First-principles data

MgVO3 in Cmcm, biaxially strained by +2.4% in the (100) plane by PBEsol+SOC => maximum atom-resolved spin moment 0.998 μ_B, maximum magnitude of the site-projected orbital moment 0.012 μ_B
Ca2FeCuO4 in C2/m, at 4.5 GPa by r2SCAN meta-GGA => maximum atom-resolved spin moment 3.126 μ_B
CrFBr2 in Immm, using the CrFCl2 cell parameters by HSE06 hybrid DFT => maximum atom-resolved spin moment 2.941 μ_B
Cs2Li4ReO6 in P-3m1 by TASK => maximum atom-resolved spin moment 0.844 μ_B